Calculated properties

At the HSE06@PBE level, the (010) surface of SnMgO2 (P21/m) (7.0 Å film) shows a VBM depth below vacuum of 5.33 eV.
At the GGA-PBE level, the hcp scandium (10-10) surface (P63/mmc) (t_film = 8.6 Å) shows a density of states within about 0.2 eV of the Fermi energy of 2.005 states/eV per atom.